DFT results

* rhombohedral Al2 As3 Ga2 Sb1 (No. 160): TASK reciprocal of the direction-averaged inverse hole effective mass 0.195 m_0